DFT results

Compound, System, Functional, Remark, Result
an O vacancy near the interface of amorphous HfO2 on amorphous InGa3Zn2O8, "6.3 Å into the amorphous InGa3Zn2O8 from interface 1, total charge +1, reaction: H in the O vacancy → the vacancy + H on a nearby anion", r²SCAN + transition-state theory with a kT/h prefactor, one path at one site in one model; not checked against measurements, log10 of the forward rate constant (s⁻¹) from the ZPE-corrected barrier at 125 °C 0.2; log10 of the forward rate constant (s⁻¹) from the ZPE-corrected barrier at 400 °C 5.6
near-interface Ge dangling bond with three Ge back-bonds at GeO2/Ge(001), "0.9 Å into the Ge from interface 1, total charge 0, reaction: Ge• + H2 → Ge-H + H", LC-ωPBE + transition-state theory with a kT/h prefactor, one path at one site in one model; not checked against measurements, log10 of the forward rate constant (s⁻¹) from the ZPE-corrected barrier at 125 °C -1.6; log10 of the forward rate constant (s⁻¹) from the ZPE-corrected barrier at 400 °C 4.5
normal As–As bond in the vicinity of the In0.5Ga0.5As(001)/Al2O3 interface (In0.5Ga0.5As with As termination), "1.2 Å into the In0.5Ga0.5As from interface 1, the upper As-terminated (001) face of In0.5Ga0.5As against Al2O3, total charge 0, reaction: among the atoms of As-As + H2O, a step that breaks As-Al and O-H and forms As-H", HISS + transition-state theory with a kT/h prefactor, one path at one site in one model; a more direct path may be much lower; not checked against measurements, "log10 of the forward rate constant (s⁻¹) from the ZPE-corrected barrier at 125 °C 8.1; log10 of the forward rate constant (s⁻¹) from the ZPE-corrected barrier at 400 °C 10.3; log10(k_reverse [s⁻¹]) at 125 °C, incl. ZPE 0.2; log10(k_reverse [s⁻¹]) at 400 °C, incl. ZPE 5.6"
defect-free O site near the all-amorphous interface of Al2O3 on InGaZnO4, "6.6 Å into the amorphous InGaZnO4 from interface 2, total charge +1, reaction: O-H → H on another O, sought towards the channel's middle", r²SCAN + transition-state theory with a kT/h prefactor, one path at one site in one model; may include a change elsewhere in the stack; not checked against measurements, log10 of the forward rate constant (s⁻¹) from the ZPE-corrected barrier at 125 °C -1.0; log10 of the forward rate constant (s⁻¹) from the ZPE-corrected barrier at 400 °C 4.9
an N dangling bond (backed by two Si) near the interface of Si3N4 on the polar faces of GaN, "2.4 Å into the amorphous Si3N4 from interface 2, the N face, (000-1), of GaN against Si3N4, total charge 0, reaction: N• + H2 → N-H + H", RPBE + transition-state theory with a kT/h prefactor, "one path at one site in one model; the released atom ends up bonded, not free; not checked against measurements", log10 of the forward rate constant (s⁻¹) from the ZPE-corrected barrier at 125 °C 3.9; log10 of the forward rate constant (s⁻¹) from the ZPE-corrected barrier at 400 °C 7.8
an O vacancy near the interface of HfO2/SiO2 on Si(110), "1.2 Å into the amorphous SiO2 from interface 1, the upper (110) face of Si against SiO2, total charge 0, reaction: Si-Si + H2 → Si-H + H-Si", HISS + transition-state theory with a kT/h prefactor, one path at one site in one model; not checked against measurements, "log10 of the forward rate constant (s⁻¹) from the ZPE-corrected barrier at 125 °C -4.9; log10 of the forward rate constant (s⁻¹) from the ZPE-corrected barrier at 400 °C 2.6; log10(k_reverse [s⁻¹]) at 125 °C, incl. ZPE -23.2; log10(k_reverse [s⁻¹]) at 400 °C, incl. ZPE -8.2"
normal C-C bond near the interface between SiO2 and the polar faces of 4H-SiC (model 4), "1.1 Å into the 4H-SiC from interface 1, the Si face, (0001), of 4H-SiC against SiO2, total charge 0, reaction: C-C + HCl → C-Cl + H-C", HSE06 + transition-state theory with a kT/h prefactor, "one path at one site in one model; more than one step, with one saddle converged; not checked against measurements", log10 of the forward rate constant (s⁻¹) from the ZPE-corrected barrier at 125 °C -43.9; log10 of the forward rate constant (s⁻¹) from the ZPE-corrected barrier at 400 °C -20.4
normally bonded Si-Si pair close to the interface in SiO2-on-Si(001) model 3, "1.6 Å into the Si from interface 1, total charge 0, reaction: Si-Si + H2 → Si-H + H-Si", r²SCAN + transition-state theory with a kT/h prefactor, one path at one site in one model; the reactants have a lower arrangement; not checked against measurements, log10 of the forward rate constant (s⁻¹) from the ZPE-corrected barrier at 125 °C -6.0; log10 of the forward rate constant (s⁻¹) from the ZPE-corrected barrier at 400 °C 1.9